[DFT (r2SCAN)] strontium palladium germanide Sr2PdGe in Amm2: minimum Pd–Ge interatomic distance = 2.51 Å, minimum Sr–Ge interatomic distance = 3.14 Å, minimum Sr–Pd interatomic distance = 3.15 Å
[r2SCAN+rVV10] BaIrGeBi in P4/nmm: minimum Ir–Ge interatomic distance = 2.49 Å, nearest-neighbour Bi–Bi distance = 3.05 Å, minimum Ba–Ge interatomic distance = 3.45 Å
[r2SCAN+rVV10] C17H15NO4 in P-1: minimum H–N interatomic distance = 1.02 Å, minimum C–H interatomic distance = 1.08 Å, minimum C–O interatomic distance = 1.21 Å, nearest-neighbour C–C distance = 1.37 Å
[r2SCAN+rVV10] holmium ruthenium bromide Ho4RuBr5 in P4_2/nnm: minimum Ho–Ru interatomic distance = 2.64 Å, minimum Ho–Br interatomic distance = 2.87 Å